Computed values

rev-vdW-DF2 gives the reaction IrCp(CO)2* → Ir(CO)2* + (Cp)* on Ir(111) (remark: this method missed its lab check; an adsorbate's ring lies on the surface, and has nearly left its metal) an activation barrier from the adsorbed reactant of 0.41 eV.